[r2SCAN+rVV10] hexagonal Au2Ba (P6/mmm, No. 191): G-modulus = 20 GPa, E = 54 GPa
[r2SCAN+rVV10] monoclinic Ag16Hg7MnS24Se8Sn8 (Cm, No. 8): G-modulus = 12 GPa, E = 34 GPa
[r2SCAN+rVV10] orthorhombic AuY (Cmcm, No. 63): G-modulus = 16 GPa, E = 46 GPa
[DFT-r2SCAN] orthorhombic Co2In8Tc (Cmmm, No. 65): G-modulus = 42 GPa, E = 107 GPa